Calculated properties

According to GGA-PBEsol, a neutral H interstitial in AgBiW2O8 (space group C2/m) (24-atom cell) has a net spin magnetization integrated over the cell of 1 μ_B.
At the r²SCAN level, a neutral Sc monovacancy (V_{Sc}) in RbScTe2 (space group P63/mmc, hexagonal) (32-atom supercell) (remark: doubtful: the moment doesn't fit the electron count, so bands are partly filled on this k-mesh) shows a net spin magnetization integrated over the cell of 1.176 μ_B and a maximum atom-resolved spin moment of 0.133 μ_B.